Ge_2Si≡Ge• centre near the interface of SiO2 on relaxed Si0.25Ge0.75(001), 0.5 Å into the Si0.25Ge0.75 from interface 2, total charge 0, reaction: Ge-H + HF → Ge-F + H2 / r2SCAN+rVV10 + transition-state theory with a kT/h prefactor (remark: one path at one site in one model; not checked against measurements) / base-10 logarithm of the zero-point-corrected forward rate in s⁻¹ at 125 °C: -5.5 / base-10 logarithm of the zero-point-corrected forward rate in s⁻¹ at 400 °C: 2.3